DFT-PBE gives the (100) face of SnSi2CGe2 (space group Imm2) (slab thickness = 3.8 Å) a CBM depth below vacuum of 4.07 eV.